Simulation summary

interstitially incorporated Ru in amorphous As2Se3, in the -1 charge state, mean over the most stable site of each cell by r2SCAN (remark: this method missed its lab check; a learned potential made the glass; the guest binds to a flaw of the glass in some cells) → first-neighbour distance of the Ru atom 2.42 angstrom